LDA run on rhombohedral AgNa2SbBr6 (space group #146), neutral Ag_Na (site 2 of 2), periodic cell with 40 atoms finished: theoretical max. energy gap near EF = 1.763 eV, theoretical energy separation between the highest filled and lowest empty states = 1.763 eV
HSE06 run on MgZn7O8 (space group C2), neutral O vacancy (site 1 of 4), 32-atom cell finished: theoretical max. energy gap near EF = 2.802 eV, theoretical energy separation between the highest filled and lowest empty states = 2.802 eV
optB86b-vdW run on monoclinic beryllium diphosphide (space group #15), Li_Be (site 2 of 2), substitution level 1/8 finished: theoretical max. energy gap near EF = 0.539 eV, theoretical energy separation between the highest filled and lowest empty states = 0.000 eV
r2SCAN+D3(BJ)-ATM run on Cd3Zn4O7 (space group Cm), neutral Cd vacancy (site 1 of 3), 28-atom cell finished: theoretical max. energy gap near EF = 0.522 eV, theoretical energy separation between the highest filled and lowest empty states = 0.000 eV